tetragonal Sc₂TaN₂ (111) surface (P4/nmm, #129); r2SCAN; surface energy 1.61 J/m²
triclinic Li₃CuHgZnSnSiS₈ (110) surface (P1, #1); r2SCAN (remark: may be polar); surface energy 0.35 J/m²
tetragonal KRh₄Ga₂Bi₂ (001) surface (P4/mmm, #123); r2SCAN; surface energy 0.28 J/m²
rhombohedral GeS₂ (101̄7) surface (R3̄m, #166); r2SCAN+rVV10; surface energy 0.25 J/m²
monoclinic CsGa₄O(OH)₃F₈ (021) surface (Pm, #6); r2SCAN; surface energy 0.64 J/m²
cubic Cs₂SnI₆ (331) surface (Fm3̄m, #225); r2SCAN+rVV10; surface energy 0.17 J/m²
Li5IrPt4In6 (F-43m), (111) surface; r2SCAN+rVV10; surface energy 1.02 J/m²
LuBiO4 (P2/c), (010) surface; r2SCAN; surface energy 1.11 J/m²
tetragonal Ti₄CuAu₃ (110) surface (P4mm, #99); PBEsol; surface energy 1.77 J/m²
orthorhombic TiGe₂O₆ (112) surface (Pbcn, #60); r2SCAN; surface energy 1.19 J/m²
monoclinic Pt₂BP₇F₂₄ (100) surface (Pm, #6); r2SCAN+rVV10; surface energy 0.09 J/m²
hexagonal Ni₃Ga₂Ge (101̄0) surface (P6₃/mmc, #194), no spin; r2SCAN; surface energy 1.60 J/m²
orthorhombic K₂ZnO₂ (010) surface (Ibam, #72); r2SCAN+rVV10; surface energy 0.52 J/m²
orthorhombic ZrAs₂ (010) surface (Pnnm, #58); r2SCAN; surface energy 1.14 J/m²
monoclinic Ir₆BeGa₄Al (101) surface (P2₁, #4); r2SCAN; surface energy 1.93 J/m²
monoclinic LiAc₂NbO₆ (011) surface (P2₁/c, #14), another cut; r2SCAN (remark: perhaps lowered by a distortion); surface energy 1.04 J/m²